With r2SCAN meta-GGA, we obtain for delafossite AgAlO2 (R-3m) a density-of-states mass of the electrons of 0.65 mₑ, an electron mass in the lightest direction of 0.27 mₑ, an electron mass in the heaviest direction of 1.06 mₑ, an electrons' distance to the next band at their edge of 5.00 eV, a density-of-states mass of the holes of 9.54 mₑ and a hole mass in the lightest direction of 1.32 mₑ.
Calculations on MgAu2 (I4/mmm) with r2SCAN meta-GGA yield a width of the clear window above the lowest plasmon of 0.00 eV, a width of the hyperbolic range of photon energy of 0.00 eV, a chroma C* of 16, a lightness L* of 93, a redness a* of -5 and a yellowness b* of 15.
With r2SCAN with independent particles and r2SCAN's gap, we obtain for Cs2NiP2 (No. 63) an electronic permittivity by independent particles of 8.28 and a spread of the onset of absorption between polarisations of 0.16 eV.
Calculations on EuBN (Cmcm) with r2SCAN meta-GGA yield a harmonic heat capacity per volume at 298 K by r2SCAN of 2.35 MJ/(m³·K).
Calculations on Ru2AuAl3 (No. 123) with r2SCAN, for the best-conducting or the mean polarisation (remark: above a zero of ε1 at 1.77 eV that is too damped to count) yield an energy of the lowest plasmon for the best-conducting or the mean polarisation of 22.13 eV.
With DFT (PBEsol), we obtain for WSi (No. 198) a net magnetic moment of 0.0 μB per atom.
Calculations on TlCoTe2 (P-3m1) with phonons alone in r2SCAN, at 300 K yield a mean free path of electrons at 300 K in r2SCAN of 8.2 nm.
With DFT (PBE), we obtain for LuMnCoB2 (No. 119) a largest atomic moment of 1.70 μB, a magnetisation of 0.41 T, a size of the spin polarisation at Fermi level of 0.0 % and a lead of parallel spins over the best other order of 29 meV per magnetic atom.